compound, symmetry, method, magnetic moment [μB/atom]
Sc4CSe3, Cmmm, r2SCAN, 0.0